With GW (G₀W₀@r2SCAN), we obtain for CdInPSe in R3m a calculated band gap E$_{g}$ of 1.3 eV.
With r2SCAN+rVV10, we obtain for hexagonal molybdenum(IV) telluride (+1.5% shear, axes [1$\bar{1}$00] and [0001]) a mean distance to the closest neighbouring atom of 2.719 angstrom, a d$_{min}$(Mo–first shell) of 2.719 angstrom and a maximum first-shell bond length around molybdenum of 2.722 angstrom.
With DFT (PBEsol), we obtain for trigonal AsIn$_{4}$N$_{3}$ in P3m1 (uniaxial strain ∥ [0001]: -2.4%) (remark: doubtful: the k-mesh, or the interpolation on it, may be too coarse; without LO-TO splitting) a highest Γ-point phonon frequency of 536 cm^-1.
With DFT (r2SCAN), we obtain for tetragonal CaPt$_{2}$TiZr in I$\bar{4}$m2 a DOS near E$_{F}$ (about ±0.2 eV) of 0.522 states/eV per atom, a direction-averaged ω$_{p}$ of 3.162 eV, an intraband plasma frequency ω$_{p}$ (E ∥ ab) of 2.857 eV, a Drude plasma frequency for light polarized along c of 3.697 eV, a direction-averaged resistivity scaling figure of merit (ρ$_{0λ}$) of 20.95 10⁻¹⁶ Ω m² and a basal-plane ρλ of 27.18 10⁻¹⁶ Ω m².
Calculations on Ti4RhAu7 in C2/m with PET-OMat-S (machine-learned potential) yield a shear modulus (VRH average) of 36.27 GPa, an aggregate Young's modulus Y (VRH) of 100.5 GPa, a frequency of the highest optical mode at Γ in the computed cell of 232.6 cm^-1, a formation energy referenced to the Cmmm phases of TiRh$_{2}$ and TiAu$_{2}$ of 16.77 meV/atom, a ν$_{VRH}$ of 0.385 and a longitudinal sound speed in the polycrystalline material of 3.771 km/s.
Calculations on Ta2Si3C5 in P3m1 (-2.25% uniaxial strain along [0001], other dimensions held) with SevenNet-l3i5 (machine-learned potential) yield a minimum optical phonon frequency ω$_{min}$ at the Γ point (imaginary modes negative) of 48.06 cm^-1.
With PET-MAD-S 1.6 (machine-learned potential), we obtain for cubic tungsten(IV) oxide (WO$_{2}$) in Fm$\bar{3}$m (ε$_{biax}$ = -0.5% in the (001) plane) a total energy per atom referenced to zero strain of 0.894 meV/atom and a mean biaxial stress (tension positive) of -3.034 GPa.
With TPSS, we obtain for CaMgSi in F-43m an average electron effective mass of 0.32 m_e.
Calculations on monoclinic Li$_{3}$PSSe$_{3}$ in Cm with PET-MAD-S 1.6 (machine-learned potential) yield a cell volume per atom of 22 Å³/atom.
Calculations on tetragonal BaSr$_{2}$Y in P4/mmm with DFT (PBEsol) yield a bulk modulus B$_{0}$ of 15 GPa.
Calculations on orthorhombic CoIrNbRu in Pmmm (ε$_{biax}$ = -1.6% in the (001) plane) with MACE-MPA-0 (machine-learned potential) yield a total energy per atom referenced to zero strain of 10.05 meV/atom and a mean biaxial stress (tension positive) of -7.223 GPa.
With DFT (r2SCAN), we obtain for tetragonal RhRu in P4/nmm a basal-plane ρλ of 3.702 10⁻¹⁶ Ω m² and a bulk resistivity × MFP, c direction of 5.182 10⁻¹⁶ Ω m².
Calculations on rhombohedral AlAs$_{2}$B$_{4}$P$_{3}$ in R3m (P = 3 GPa) with DFT (r2SCAN) yield a cell volume per atom of 14 Å³/atom.
With r2SCAN+D3(BJ), we obtain for rhombohedral Nb$_{2}$O$_{11}$W$_{2}$ in R$\bar{3}$m a calculated band gap E$_{g}$ of 2.8 eV.
Calculations on tetragonal CuIr$_{2}$Zn in P4mm (uniaxial strain ∥ [100]: -1.5%) with DFT (PBEsol) yield a cell volume per atom of 13 Å³/atom.
Calculations on tetragonal NaSTl in P4/nmm with rev-vdW-DF2 (remark: without LO-TO splitting) yield a highest Γ-point phonon frequency of 214 cm^-1.